DFT results

We ran MACE-MPA-0 (machine-learned potential) on a (10-10) slab of hexagonal Ca3AgGa3Sn2 (#189) (12.5 Å film) and found that its surface energy is 0.68 J/m². We ran r²SCAN+rVV10 on tetragonal ScMnS2 (#123) and found that its volume is 17.4 Å³ per atom. We ran r2SCAN on a sheet of CaFAt and found that its lattice constant a is 4.065 Å and its height between the outermost atoms is 5.997 Å. When ZrNb2CN2 (P-3m1) is calculated with PET-OMat-S (machine-learned potential), the formation energy is -1.12 eV per atom. We ran r²SCAN+rVV10 on a neutral O interstitial in Pd3Se8 (R-3) (44-atom cell) and found that its density of states within about 0.4 eV of the Fermi level is 0.516 states/eV per atom. We ran r2SCAN on tetragonal V4Fe5Al (#123) (remark: doubtful) and found that its net magnetic moment is 0.26 μB per atom. We ran r2SCAN on tetragonal Co4Pt3 (#139) and found that its volume is 12.9 Å³ per atom. When a Sb dopant on a vanadium site (site 1 of 2) in orthorhombic TaWV2S8 (#25) (1 in 4) is calculated with rVV10, the substitution energy is 4.26 eV. We ran r²SCAN+D3(BJ)-ATM on a neutral Cd monovacancy (site 1 of 7) in rhombohedral Cd7S2Te5 (#160) (42-atom cell, from the pure elements) (remark: doubtful: it includes the strain energy of another functional's geometry) and found that its formation energy is 3.08 eV. When Li3As (P63/mmc) is calculated with GW (G0W0 from r²SCAN), the computed band gap is 1.44 eV. When a neutral Au vacancy (site 2 of 4) in Au4AgCu2Sn5 (P3m1) (36-atom cell, from the pure elements) is calculated with r2SCAN, the formation energy is 0.60 eV. We ran HISS on tetragonal Cu8P (#139) and found that its computed band gap is 0.00 eV.